Computed values

MgIn9Bi2 in P4/mmm was studied in r²SCAN, where its ρλ figure of merit along the worst transport axis equals 15.4 ×10⁻¹⁶ Ω m².

Within r²SCAN, the Ni-Pd-Pt-Sn compound NiPdPtSn in No. 129 is found to have a ρλ figure of merit along the worst transport axis of 14.0 ×10⁻¹⁶ Ω m².

the Y-Pt-In compound Y₅Pt₂In in No. 140 was studied in r²SCAN, where its ρλ figure of merit along the worst transport axis equals 25.1 ×10⁻¹⁶ Ω m² and its spin polarisation of the current equals -9 %.

Y2ScRhPd2Sn3 in Amm2 was studied in r²SCAN, where its ρλ figure of merit along the worst transport axis equals 55.6 ×10⁻¹⁶ Ω m².

the Sr-Mg-Ag compound SrMg₆Ag₆ in No. 71 was studied in r²SCAN, where its ρλ figure of merit along the worst transport axis equals 16.2 ×10⁻¹⁶ Ω m².

CuRh2Se4 in C2/m was studied in r²SCAN, where its ρλ figure of merit along the worst transport axis equals 31.2 ×10⁻¹⁶ Ω m².

CoTaTe₄ (cobalt tantalum telluride) in No. 31 was studied in r²SCAN+rVV10, where its ρλ figure of merit along the worst transport axis equals 280 ×10⁻¹⁶ Ω m².

Within r²SCAN, the La-Pd-Au compound La₄Pd₂Au₅ in No. 10 is found to have a ρλ figure of merit along the worst transport axis of 21.5 ×10⁻¹⁶ Ω m².

Within r²SCAN, Mg4Au5Ge in P4/mmm is found to have a ρλ figure of merit along the worst transport axis of 16.9 ×10⁻¹⁶ Ω m².

the Pd-Zn-Al compound Pd₂Zn₃Al in No. 15 was studied in r²SCAN, where its ρλ figure of merit along the worst transport axis equals 18.1 ×10⁻¹⁶ Ω m².

the Sc-Mg-Ag-Au compound Sc₂Mg₃Ag₂Au in No. 115 was studied in r²SCAN, where its ρλ figure of merit along the worst transport axis equals 16.6 ×10⁻¹⁶ Ω m².

Within r²SCAN, the V-Mo-Ru compound V₃MoRu₂ in No. 123 is found to have a ρλ figure of merit along the worst transport axis of 15.9 ×10⁻¹⁶ Ω m² and a spin polarisation of the current of 1 %.